First-principles data

[r2SCAN+rVV10] Cr2MnO8Te (space group Cmmm) (remark: not the ground state): density of states within about 0.4 eV of the Fermi level = 0.198 states/eV per atom, largest spin moment on one atom = 2.906 μB
[DFT (r2SCAN)] La2Pt3GaSi4 (space group P-4m2): density of states within about 0.4 eV of the Fermi level = 0.310 states/eV per atom